Crystal	Symmetry	System	Method	Remark	Result
Sb₈Se₃S₉	P1̄	V_S center, site 2i at 0.48 0.81 0.21	r2SCAN+rVV10 with HSE06 band edges	further charges may be stable	ZPL energy for hole capture by the 0 charge state 0.86 eV; structural relaxation energy after a defect of charge 0 captures a hole 0.64 eV; avg. phonon energy (h⁺ capture at q = 0) 8 meV; lower bound on the HR factor for hole capture at charge 0 83.5; classical barrier ΔEb for non-radiative hole capture in the 0 charge state 0.02 eV
InAsS₄	I4̄	As_In center	r2SCAN+rVV10 with HSE06 band edges	-	number of unpaired electrons per defect of charge +2 0.00; number of unpaired electrons per defect of charge +1 1; number of unpaired electrons per defect of charge 0 0.00; number of unpaired electrons per defect of charge -1 1; number of unpaired electrons per defect of charge -2 0.00
CaAg(110) slab	Cmcm	outermost layer Ag, subsurface Ca	r²SCAN	-	γ_surf 0.84 J/m^2
Sr₃AlAs₃	Cmce	V_As center, site 16g at 0.16 0.2 0.62	r2SCAN+rVV10 with HSE06 band edges	further charges may be stable	zero-phonon line (ZPL) for electron capture at q = +2 1.09 eV; lattice relaxation energy for electron capture by the +2 charge state 0.42 eV; average phonon energy ⟨ħω⟩ for electron trapping at a defect of charge +2 23 meV; lower-bound Huang-Rhys factor for capture of an electron by the defect with charge +2 18.2; classical electron capture barrier ΔEb (initial charge +2) 0.27 eV; peak photon energy emitted if electron capture by the +2 charge state is radiative 0.67 eV